{"compound": "gas-phase ligand exchange between Ta(CH3)3Cl2 and Al(CH3)3 to form Ta(CH3)4Cl and Al(CH3)2Cl", "method": "collision-limit rate theory on PBE0-D3(BJ)//ωB97X-D3(BJ)", "remark": "not checked against measurements; no saddle was found, and the real rate may be far lower", "upper bound on log10(k∞/cm³ molecule⁻¹ s⁻¹) at 100 °C": -12.0, "upper bound on log10(k∞/cm³ molecule⁻¹ s⁻¹) at 200 °C": -11.2, "upper bound on log10(k∞/cm³ molecule⁻¹ s⁻¹) at 300 °C": -10.6, "upper bound on log10(k∞/cm³ molecule⁻¹ s⁻¹) at 400 °C": -10.2}
{"compound": "bare Mo(110)", "system": "reaction MoCl5 → MoCl4* + Cl* at a full inhibitor layer of pinacolborane (bound by HBpin → BC6H12O2* + ½ H2; 2.6 per nm²), 1.54 nm² cell, gas at 10 Pa", "method": "transition-state theory on r²SCAN+rVV10", "remark": "not checked against measurements; a product has no bond to the surface, and might desorb; an unconfirmed saddle; each molecule is taken to wait as the bound ion; with estimated vibrations", "log10 of the back-reaction rate constant in s⁻¹ at 400 °C": 1.0}
{"compound": "RuCl2(CO)3_ads + SiH3_ads → RuCl(CO)3_ads + SiH3Cl_ads over Ru(0001)", "method": "RPBE//rev-vdW-DF2", "remark": "only an estimate, as no saddle converged; a reactant or product has no intact minimum", "activation energy relative to the separately adsorbed reactants [eV]": 1.00}
{"compound": "amorphous oxide with a metal composition of In:Ga:Zn = 1:3:2", "system": "Ga atom (bonded to 4 O at 1.80 to 1.86 Å), sample 2, generated by quenching, no defect introduced", "method": "HSE06 on r²SCAN geometries", "remark": "such values missed their lab check; a learned potential made the glass", "NQCC C_Q for Ga-71 [MHz]": -14.4}